| crystal | space group | method | result |
|---|---|---|---|
| Fe3Mo5N8 | C2/m | r2SCAN meta-GGA | electronic DOS at the Fermi energy 0.20 per eV per atom |
| La2Ga4Al3 | Cmce | r2SCAN meta-GGA | ⟨q_Bader⟩(La) 1.30 e; ⟨q_Bader⟩(Ga) -1.13 e; ⟨q_Bader⟩(Al) 0.64 e |